Calculated properties

LaSc2Te4 (Cmcm)
functional: r2SCAN+rVV10
mean atomic volume: 29.9 Å³/atom